With r²SCAN, we obtain for the neutral fluorine vacancy (V_F) (site 3 of 4) in Mg3CdF8 (No. 10) (periodic cell with 24 atoms) (remark: doubtful) a total spin magnetic moment of the cell of 0.124 Bohr magnetons and a max. atomic spin moment ms of 0.020 Bohr magnetons.
Calculations on the (100) surface of η2-AlCu (C2/m) (15.9 Å film) with revPBE yield an electronic density of states near the Fermi level (within about 0.2 eV) of 0.255 states/eV per atom.
Calculations on Zn2SnSiN4 (No. 7) with PET-MAD-S 1.6 (machine-learned potential) yield an average volume per atom of 11.8 Å³/atom.
With r²SCAN+rVV10, we obtain for FeVO3 (No. 161) an electronic density of states near the Fermi level (within about 0.4 eV) of 0.710 states/eV per atom, a spin polarization ratio near the Fermi energy of 17.98 % and a max. atomic spin moment ms of 3.878 Bohr magnetons.
With MACE-MPA-0 (machine-learned potential), we obtain for the PdNiSi2 (010) surface (No. 11) (8.4 Å thin film) an E_surf of 1.58 J/m^2.
Calculations on the neutral cobalt vacancy (V_Co) in FeSi-type CoGe (supercell size: 32 atoms, chemical potential limit: Co-rich) with LDA (remark: doubtful: it includes the strain energy of another functional's geometry) yield an E_f of 0.94 eV.
Calculations on a neutral titanium antisite on the tellurium site (Ti_Te) (next to 3 Hf) in HfTiTe4 (No. 164) (periodic cell with 24 atoms) with PBEsol yield an electronic density of states near the Fermi level (within about 0.4 eV) of 0.599 states/eV per atom.
With HSE06@PBE, we obtain for a silicon dopant on a boron site (Si_B) in a sheet of BN (substitution level 1/16) a CBM depth below vacuum of 2.54 eV.